Task: estimate the PBEsol+DMFT result for Ba₂LaRuS₅O [I4mm] (remark: not the ground state).
Answer: largest lasting moment of a d shell in the paramagnet 2.184 μB and largest instantaneous moment of a d shell 2.551 μB